- Mg4AlSn (space group P4/mmm), zinc incorporated on the aluminum sublattice, 1 in 4: HSE06 (remark: doubtful: it includes the strain energy of another functional's geometry) energy of substitution -0.09 eV
- V (space group Im-3m), substitutional magnesium atom, 1 in 32: r2SCAN+SOC energy of substitution 1.43 eV
- CsNaHgF6 (space group P312), neutral fluorine monovacancy, 27-atom cell, from the pure elements: PBEsol energy of formation 0.39 eV
- rhombohedral BaBiO3, zinc incorporated on the bismuth sublattice (site 2 of 2), 1 in 6: HSE06 (remark: doubtful: the cell isn't fully relaxed) computed widest band gap in the vicinity of the Fermi level 0.461 eV, computed HOMO-LUMO gap 0.000 eV
- V2Se3 (space group P-1), (001) surface, 7.8 Å film: PBEsol (remark: not the ground state) computed E_gap 0.00 eV
- Hf4ZnInC2 (space group P-6m2), cadmium incorporated on the indium sublattice, 1 in 4: SevenNet-0 (machine-learned potential) energy of substitution 0.46 eV
- CaAg4P2 (space group Cmmm): LDA electronic density of states near the Fermi level (within about 0.4 eV) 0.247 states/eV per atom
- Ba2Al4Si3Ge (space group C222), antimony incorporated on the silicon sublattice (5-fold site), 1 in 9: HSE06 energy of substitution -0.12 eV